Simulation summary

Q: What does r2SCAN+rVV10 give for the band of the rock of CH3 bonded to N (mixed with the rock of CH3 bonded to C; rock of CH2 bonded to C and N; the higher in wavenumber of 2 such; one mode per cell) at the reacting site after the step (O)2Hf(NEtMe)2* + H2O → (O)2Hf(NEtMe)(OH)* + HNEtMe (earlier: Hf(NEtMe)4 binds at O-H and loses NEtMe as HNEtMe, then the grafted group loses NEtMe as HNEtMe to another O-H) on SiO2 (amorphous, surface OH: 4.1 nm⁻²) (A_cell = 1.5 nm²) (remark: such values missed their lab check in r2SCAN+rVV10; one small patch, and a learned potential made the glass; the product may have lower forms)?
A: The harmonic wavenumber is 1236 cm-1.